Computed values

## reaction MoH(EtCp)* → Mo(EtCp)* + H* on Mo(110)
rev-vdW-DF2 results
d<sub>TS</sub>(Mo-H), breaking bond: 2.68 Å
ν<sub>imag</sub> of the transition state (magnitude, slab frozen): 394 cm⁻¹
net Bader charge of the adsorbate at the transition state: -0.35 e
ΔZPE‡ (forward): 0.11 eV